Calculated properties

r²SCAN predicts that Zn2SbMn3O8 in R-3m (remark: not the ground state) has a cell volume per atom of 12 A^3/atom.
rev-vdW-DF2 predicts that Mg2MnCl6 in C2/m (ferromagnetic) has a magnetic moment per atom of 0.6 Bohr magnetons per atom.